compound	symmetry	functional	Bayesian error estimate σ for the adsorption energy of hydrogen (BEEF-vdW) [eV]
Ta5AuS(111) surface	F-43m	the study of adsorption in BEEF-vdW (on RPBE's structures)	0.07